Computed values

r²SCAN on HSE06 geometries gives Y on Hf's site in HfO2 (space group Pca21) (charge 0, spin 1/2, about C1 symmetry, nucleus: O with 3 Hf at 2.13 to 2.25 Å and 1 O at 2.34 Å, with the most spin) (remark: a lower, rearranged state exists; the defect's images may have set the spin's place; the electron may be partly the host's own) an e²qQ/h for ¹⁷O of -7.69 MHz and a ∫(ρ↑ − ρ↓) dV over the atom's Voronoi cell of 0.514 electrons.

DFT (r2SCAN) predicts that a Re interstitial defect ($\mathrm{Re_{i}}$) in Ni$_{3}$Si (space group No. 221) (remark: not checked against measurements; it pushes an atom of Ni off its site) has a dissolution energy of Re, referenced to bulk Re of 5.12 eV.

PBEsol on HSE06 geometries gives a Ru-for-Zr substitution ($\mathrm{Ru_{Zr}}$) in baddeleyite (ZrO$_{2}$) (charge 0, spin 1, about C1 symmetry, nucleus: Zr with 7 O at 2.06 to 2.30 Å, 3.34 Å from the atom with the most spin) (remark: hardly checked against measurements for such a metal; the isotropic part is numerically unsure by about 3 MHz; the isotropic part lacks core polarization) a ⁹¹Zr isotropic hyperfine coupling constant of -8.51 MHz.

rev-vdW-DF2 predicts that Sn in place of one Si atom 0.3 Å below the Si-terminated C49-TiSi2(021) surface (axes a < c < b) (remark: this method missed its lab check on pure metals; the real surface would probably be partly covered by its own adatoms) has a formation energy of substitutional Sn on the Si site (relative to bulk solid α-Sn and Si) of -0.48 eV and an energy of the impurity at this site relative to the same kind of site 5.1 Å deep (negative means more stable here) of -1.74 eV.

DFT (r2SCAN) predicts that one argon atom introduced into the amorphous W$_{2}$N structure (in one cell, at the most stable site, with nearby atoms W 2.63, N 2.65, N 2.70, N 2.70, N 2.77, N 2.80, N 2.85, W 3.04, W 3.09, W 3.26, W 3.30, W 3.32, W 3.33 Å away) (remark: a most stable site has a host atom moved to another place, and a lower one may have been missed; a learned potential made the glass) has a Bader charge on Ar of -0.07 e, an approximate partial atomic volume of argon of 14.3 Å3 and a maximum atomic displacement in the host (occurring for N) of 2.22 Å.

DFT (r2SCAN) predicts that interstitial-type O defect near the boundary of non-crystalline HfO$_{2}$ on non-crystalline SiO$_{2}$ (2.1 Å into the amorphous HfO2 from interface 2, bonded to 1 Hf + 1 Si at charge 0, bonded to 2 Hf + 1 Si at charge -2, Fermi level at the VBM of amorphous HfO2, against O2 molecules) (remark: one site in one model; the defect moves or rebonds away from this site; not checked against measurements) has a formation energy, charge state 0 of 0.39 eV.

BEEF-vdW + harmonic transition-state theory on rescaled rev-vdW-DF2 geometries and vibrations gives outdiffusion of sulfur at the ZrSi$_{2}$(021) surface with Si termination (c < a < b, 1.6 S nm⁻², lowest-energy site ≤ 2.58 Å deep to lowest-energy surface site) (remark: not checked against measurements; metastable, as a structure with a displaced host atom lies over 1 eV lower) a log₁₀(k/s⁻¹) at 200 °C of 10.3, a log₁₀(k/s⁻¹) at 300 °C of 10.7 and a log₁₀(k/s⁻¹) at 400 °C of 11.1.

DFT (r2SCAN) gives a free-standing 2.08 nm thick (0001) film of Pt$_{2}$Al$_{3}$ (space group No. 164) (conduction along [11-20] at 300 K, partitioned by atomic-sphere projection weights, slab of 20 atomic layers cleaved to leave Al 0.97 Å above the underlying Pt plane on each face) a relative contribution of atomic layer 1 from the top (aluminum) to the ballistic conductance of 1.8 %, a relative contribution of atomic layer 2 from the top (platinum) to the ballistic conductance of 9.9 %, a relative contribution of atomic layer 3 from the top (aluminum) to the ballistic conductance of 1.7 %, a relative contribution of atomic layer 4 from the top (platinum) to the ballistic conductance of 9.4 %, a relative contribution of atomic layer 5 from the top (aluminum) to the ballistic conductance of 1.3 % and a relative contribution of atomic layer 6 from the top (aluminum) to the ballistic conductance of 1.5 %.

DD-r²SCAN gives the As–N complex ($\mathrm{As_{N}}$–$\mathrm{N_{i}}$) in wurtzite GaN (space group No. 186) (M$_{tot}$ = 0 μ_B at q = +1, M$_{tot}$ = 1 μ_B at q = 0, metastable state at q = +1) (remark: the pair isn't bound at some charges; such values missed their lab check) a photoluminescence linewidth at 0 K for recombination of a conduction-band electron with the defect in charge state +1 of 0.40 eV and a free-to-bound emission linewidth at 0 K (hole capture in charge state 0) of 0.38 eV.

r²SCAN+rVV10//rev-vdW-DF2 gives the reaction cyclo[CCCHCHCH]* → CCHCHCHC* on Al-terminated D023-ZrAl3(110) (remark: the same calculation in rev-vdW-DF2 missed its lab check) a forward barrier E$_{a}$,fwd, referenced to the adsorbed reactant of 1.03 eV.

G0W0@ωB97X-D3(BJ)//ωB97X-D3(BJ) predicts that gaseous Hguan (name: N,N'-diisopropyl-N'',N''-dimethylguanidine) has an E$_{B}$ of occupied level 13 (numbered from the HOMO, degenerate levels grouped) of 14.3 eV, an E$_{B}$ of occupied level 14 (numbered from the HOMO, degenerate levels grouped) of 15.0 eV, an E$_{B}$ of occupied level 15 (numbered from the HOMO, degenerate levels grouped) of 15.5 eV, an E$_{B}$ of occupied level 16 (numbered from the HOMO, degenerate levels grouped) of 15.9 eV, an E$_{B}$ of occupied level 17 (numbered from the HOMO, degenerate levels grouped) of 16.7 eV and an E$_{B}$ of occupied level 18 (numbered from the HOMO, degenerate levels grouped) of 18.2 eV.

r²SCAN with a full core hole predicts that an O atom (neighbours Ga at 1.85 Å (which has 4 O), Ga at 1.86 Å (4 O), In at 2.16 Å (5 O)) in amorphous ternary oxide containing indium and gallium in a mole ratio of 1 to 5 (non-defective cell, melt-quench realization 2, spectrum broadened by 1 eV, photon energies calibrated using the experimental ZnO peak) (remark: not checked against measurements; a learned potential made the glass) has an oxygen K-edge photoabsorption cross section at peak 1 of 4 of 1.19 Mb, a peak absorption cross section at the oxygen K edge (2nd peak out of 4) of 0.92 Mb, a σ$_{peak}$ (O K-edge XAS, peak 3 of 4) of 0.59 Mb and an O K-edge XAS peak cross-section (peak 4 of 4) of 0.36 Mb.

r²SCAN+rVV10 predicts that one H$_{2}$ molecule on defect-free suspended single-layer 1H-MoTe$_{2}$ (at the physisorption minimum) has a center-of-mass distance from the midplane of the sheet of 5.42 Å, a tilt angle of the molecule with respect to the normal of the sheet of 8 degrees, a net molecular charge (Bader) of -0.01 e, a minimum molecule–sheet distance d(H_mol–Te_sheet) of 3.74 Å, a H–H bond length of the molecule of 0.743 Å and a largest sheet-atom displacement of 0.00 Å.

hybrid DFT (HSE06) predicts that a selenium divacancy ($\mathrm{Vac_{Se}}$–$\mathrm{Vac_{Se}}$) in zinc-blende ZnSe (lowest-energy structure taken separately for each charge) (remark: the pair may not be bound; not checked against measurements) has a (+4/+2) charge transition level above the VBM at -1.5% hydrostatic volume change of 0.470 eV, a (+4/+2) charge transition level above the VBM at +1.5% hydrostatic volume change of 0.750 eV, an ε(+4/+2) − E$_{VBM}$ at -2% (001) biaxial strain, lowest-energy orientation of 0.353 eV, an ε(+4/+2) − E$_{VBM}$ at +2% (001) biaxial strain, lowest-energy orientation of 0.644 eV, a Fermi level above E$_{V}$ at which the stable charge state changes between +4 and +2, for the lowest-energy defect orientation at -1% strain under uniaxial stress along [110] of 0.505 eV and a Fermi level above E$_{V}$ at which the stable charge state changes between +4 and +2, for the lowest-energy defect orientation at +1% strain under uniaxial stress along [110] of 0.623 eV.

r²SCAN on r²SCAN+rVV10 geometries predicts that a surface Ta atom (bonded to 5 N, and to Cl of the adsorbate; 0.5 Å below the adsorbate-free surface's top heavy atom; one of 2 alike) beside reacted SOCl2 (split into OS (on Ta) and 2 × Cl (on Ta)) on clean c-TaN(100) with a distorted structure (areal coverage of 0.65 per square nanometer) (remark: the thin slab distorts; the surface is metastable, as it has a lower form; other products may be lower) has a ground-state q$_{Bader}$(Ta) of 2.06 e, a Bader charge of Ta with the core hole (hole charge included) of 1.56 e and an initial-state Ta 4f7/2 CLS range over like atoms (max − min) of 0.09 eV.

LAK on r²SCAN geometries predicts that an O atom (bonded to 2 In, 1 Ga and 1 Zn; 2.83 Å from the defect) at interstitial H (charge +1; as a hydroxyl; nearest metals Ga at 2.5 Å, In at 2.5 Å, Ga at 2.8 Å, Zn at 2.9 Å and In at 2.9 Å) in amorphous 2:1:3 indium-gallium-zinc oxide (remark: such values missed their lab check; a learned potential made the glass; the sign means little, as η is near 1) has a ¹⁷O NMR quadrupolar coupling parameter C_Q of 2.68 MHz.